Formula, Theory, Energy from the start [eV]
"Si: silicon with 1 B added and 3 Si removed, in charge state −1, structure 33c2a7", PBEsol, -2.27
"HfO2: monoclinic HfO2 with 1 N and 1 H added, structure 0c184a", PBEsol, -1.32
"AlN: AlN with 1 C, 1 Si and 2 H added, and 1 Al and 1 N removed, structure 1dfdd0", PBEsol, -1.00
"BN: monolayer hexagonal BN with 3 Si added, structure 85a205", PBEsol, -0.87
"GaN: GaN with 1 C, 1 Mg and 1 H added, and 2 Ga removed, in charge state +1, structure 38106a", PBEsol, -1.48
"SiC: 4H-SiC with 2 N and 1 O added, and 1 C and 1 Si removed, in charge state −1, structure 0ed1e1", PBEsol, -4.08
"SiO2: α-quartz with 2 C and 1 N added, and 2 O removed, in charge state +1, structure 73b4ea", PBEsol, -1.26